DFT results

Compound	Symmetry	System	Method	Remark	Result
(100)-oriented Cr<sub>2</sub>Sc<sub>2</sub>CSi<sub>2</sub> surface	C2/m, No. 12	4.2 Å thin film	r2SCAN+SOC	-	net moment 0.94 μB/atom
Pt<sub>3</sub>SrBa<sub>3</sub>	R-3, No. 148	neutral Sr<sub>i</sub> center, 28-atom supercell, referenced to the pure elements	PBEsol	-	defect formation energy -1.07 eV
(101)-oriented Pt<sub>3</sub>Rh<sub>2</sub> surface	I4/mmm, No. 139	8.1 Å thin film	vdW-DF2	doubtful: it includes the strain energy of another functional's geometry	surface energy 1.38 J/m2
AlCdCuS<sub>3</sub>	Cm, No. 8	neutral V<sub>Cd</sub> center, 36-atom supercell, referenced to the pure elements	HSE06	doubtful: it includes the strain energy of another functional's geometry	defect formation energy 3.09 eV
β-magnesium pyrovanadate	-	As<sub>O</sub> center (site 2 of 7), x_As = 3.57%	revM11	doubtful	calculated widest gap near the Fermi level 7.367 eV
ordered Hf<sub>0.5</sub>Zr<sub>0.5</sub>SSe	-	2D sheet	r2SCAN	doubtful	ionization energy 6.16 eV
Bi<sub>2</sub>SrO<sub>6</sub>	P6<sub>3</sub>/mcm, No. 193	neutral V<sub>Bi</sub> center, 36-atom supercell, referenced to the pure elements	r2SCAN+D3(BJ)-ATM	-	defect formation energy 10.82 eV
(100)-oriented SnAu<sub>8</sub> surface	I4/mmm, No. 139	8.8 Å thin film	PBEsol+D3(BJ)-ATM	-	work function 5.08 eV
Cu<sub>3</sub>CoTi<sub>4</sub>	I4mm, No. 107	neutral V<sub>Ti</sub> center (site 2 of 3), cell size N<sub>atoms</sub> = 32	HSE06	-	density of states within about 0.4 eV of the Fermi level 0.533 states/eV per atom
B2 AlIr	Pm-3m, No. 221	Pt<sub>Al</sub> center, on 1 of 16 sublattice sites	r2SCAN	-	lattice constant a 3.003 Å; mean distance from the doped site to its 8 nearest neighbours 2.672 Å; change in volume per atom 1.014 %
(010)-oriented SnGe<sub>5</sub> surface	P2<sub>1</sub>/m, No. 11	slab thickness 6.2 Å, H-passivated	r2SCAN	-	calculated band gap 1.38 eV
Cu<sub>3</sub>Co<sub>3</sub>Ta<sub>2</sub>	Cm, No. 8	-	PBEsol	-	energy of formation -0.08 eV/atom